tetragonal Cd$_{5}$SSe$_{4}$ (I4/m)
functional: DFT-r2SCAN
a-axis lattice constant: 8.925 Å
unit-cell parameter c: 5.650 Å
density: 6.715 g/cm³
nearest-neighbor distance averaged over all atoms: 2.779 Å
Se–neighbour distance averaged over the 6 closest atoms: 2.838 Å

orthorhombic TeSeO$_{4}$ (Pmc2$_{1}$)
functional: HSE06+D3
remark: doubtful: two programs disagree under rev-vdW-DF2
nearest-neighbor distance averaged over all atoms: 1.741 Å
length of lattice vector b: 4.252 Å
unit-cell parameter c: 8.180 Å
Se–neighbour distance averaged over the 3 closest atoms: 1.722 Å

tetragonal Ga$_{4}$InPt$_{3}$Ca$_{2}$ (P-4m2), neutral Ca$_\text{Ga}$ (site 2 of 3), 30-atom cell
functional: DFT-r2SCAN
D(E) averaged from about 0.4 eV below to about 0.4 eV above E$_{F}$: 0.417 states/eV per atom

cubic AuCo$_{4}$Ti (F-43m), Ag$_\text{Au}$, 1 in 4
functional: PET-OMat-S (machine-learned potential)
substitution energy: 0.6 eV

rhombohedral Sn$_{5}$Si$_{2}$Ge$_{7}$ (R3m), neutral V$_\text{Sn}$ (site 5 of 5), 42-atom cell, from the pure elements
functional: GAM
remark: doubtful: it includes the strain energy of another functional's geometry
formation enthalpy: -1.0 eV

beta-Ta$_{2}$N(10-11) surface, 13.4 Å film
functional: DFT-r2SCAN
nearest-neighbor distance averaged over all atoms: 2.107 Å
slab thickness d between the centres of the outermost atoms: 12.45 Å
shortest interatomic distance d$_{min}$: 2.035 Å

orthorhombic PdRbCsH$_{2}$ (Cmcm)
functional: DFT-PBEsol
shear modulus (VRH average): 6.35 GPa
modulus of elasticity (Hill average): 16.76 GPa
maximum zone-centre vibrational frequency of the computational cell: 1698 cm⁻¹
enthalpy of mixing ΔH$_{mix}$ from the I4/mmm end members Cs$_{2}$PdH$_{2}$ and Rb$_{2}$PdH$_{2}$: 4.760 meV/atom
Poisson's ratio ν$_{H}$ in the Hill approximation: 0.319
longitudinal sound velocity v$_{l}$ (polycrystalline): 2.313 km s⁻¹

monoclinic CdPb$_{3}$SSe$_{3}$ (Cm)
functional: DFT-r2SCAN
harmonic mean of the directional hole effective masses: 0.265 m_0